We ran BEEF-vdW on BiSrO3 (R-3, #148) and found that its ΔHf is -1.9 eV atom⁻¹.